We ran PET-OMat-S (machine-learned potential) on ordered Ge0.9Si0.1 in R3m, #160 (remark: without LO-TO splitting) and found that its maximum zone-center phonon frequency (no LO-TO splitting) is 376 cm-1.
We ran MACE-MPA-0 (machine-learned potential) on Ni1 Pt1 W2 in C2/m, #12 (remark: without LO-TO splitting) and found that its maximum zone-center phonon frequency (no LO-TO splitting) is 164 cm-1.
When MgZnSn2O6 in Cm is calculated with MACE-MPA-0 (machine-learned potential) (remark: without LO-TO splitting), the maximum zone-center phonon frequency (no LO-TO splitting) is 624 cm-1.
We ran MACE-MPA-0 (machine-learned potential) on As1 Ga3 Sb2 in I-4m2, #119 (remark: without LO-TO splitting) and found that its maximum zone-center phonon frequency (no LO-TO splitting) is 223 cm-1.